Simulation summary

| Compound | Space group | System | Functional | Result | expt. |
|---|---|---|---|---|---|
| B2 CoFe | Pm-3m | at 1.5 GPa | DFT (LDA) | magnetization M 2.1 μB per atom | CoFe (Pm-3m) at ambient pressure: saturation moment per atom = 2.4 μB (nearly complete atomic order) |
| ordered Mg0.6Cd0.4O | I4/mmm | -1.2% isotropic strain within the (100) plane | vdW-DF-cx | V/N 11 A^3/atom | - |